Computed values

- Hf3ZrO8 (space group P2): at 1064 nm, r²SCAN carried to HSE06's gap by Miller's rule largest d for like polarisations at 1064 nm 0.54 pm/V, powder's d at 1064 nm 0.31 pm/V, phase-matched d²/n³ at 1064 nm 0.02 pm²/V²